compound	space group	system	method	result	observed
cubic La2ScAlSe6	Fm-3m	-	AM05	computed direct band gap 0.809 eV	-
rhombohedral ordered Si0.375Ge0.625	R3m	-	GW (G0W0@r2SCAN)	computed direct band gap 1.308 eV	-
orthorhombic ZnCd7SeTe7	Pmm2	-	M06	computed direct band gap 1.688 eV	-
trigonal NaInHfF6	P312	-	HSE06 hybrid DFT	computed direct band gap 5.555 eV	-
rhombohedral Sr2BiSbO6	R-3	under 12 GPa	N12-SX	computed direct band gap 4.467 eV	-
Mg2Y2O5	P63/mmc	-	HSE06 hybrid DFT	computed direct band gap 4.489 eV	-
chalcopyrite silver aluminium telluride	-	biaxial ε∥ = -1.5%, (100) plane	HSEsol	computed direct band gap 2.012 eV	unstrained AgAlTe2 (chalcopyrite, I-42d): band gap 2.2 eV
orthorhombic YAl2GaN4	Cmmm	-	HSE06 hybrid DFT	computed direct band gap 3.494 eV; hole conductivity effective mass (directional harmonic mean) 0.582 m0	-